Within r²SCAN+rVV10, Si(nPr)Cl3 adsorbed on amorphous SiO2 with 2.1 OSiMe3 and 2.1 OH per nm² (undissociated, 0.69 molecules/nm²) (remark: distant slab atoms move, so it may depend on the cell's size; one small patch, and a learned potential made the glass; the surface is metastable, as it has a lower form) is found to have a deformation energy of the surface of 0.08 eV, an adsorbate contribution to the deformation energy of 0.01 eV, an interaction energy of the deformed adsorbate and surface of -0.74 eV and a ΔEc,nl on adsorption (nonlocal dispersion term) of -0.52 eV. Within r²SCAN+rVV10, acetic acid adsorbed on Si(100)-(2×1), with one F on each dimer atom (undissociated, 0.85 molecules/nm²) (remark: at best metastable, as a reacted form is lower in r2SCAN+rVV10) is found to have a deformation energy of the surface of 0.10 eV, an adsorbate contribution to the deformation energy of 0.06 eV, an interaction energy of the deformed adsorbate and surface of -0.94 eV and a ΔEc,nl on adsorption (nonlocal dispersion term) of -0.22 eV. pyridine adsorbed on chlorinated monoclinic HfO2(-111), with 2.3 terminal Cl and 6.9 bridging Cl per nm² (undissociated, 0.76 molecules/nm²) was studied in r²SCAN+rVV10, where its deformation energy of the surface equals 0.05 eV, its adsorbate contribution to the deformation energy equals 0.01 eV, its interaction energy of the deformed adsorbate and surface equals -0.53 eV and its ΔEc,nl on adsorption (nonlocal dispersion term) equals -0.27 eV. Within r²SCAN+rVV10, NH2 on fluorinated α-Al2O3(0001) with 15.3 bridging F/nm² (undissociated, 0.73 molecules/nm²) is found to have a deformation energy of the surface of 0.02 eV, an adsorbate contribution to the deformation energy of 0.00 eV, an interaction energy of the deformed adsorbate and surface of -0.16 eV, a ΔEc,nl on adsorption (nonlocal dispersion term) of -0.07 eV, a zero-point energy change upon adsorption (ΔZPE) of 0.03 eV and an ω_max of the adsorbate (harmonic) of 3453 1/cm.